Simulation summary

Os2BC (P-6m2) by SevenNet-l3i5 (machine-learned potential) => compression modulus 372 GPa
Rb₂Na₂AuBr₂Cl (P2/m, No. 10) by PET-OMat-S (machine-learned potential) => compression modulus 13 GPa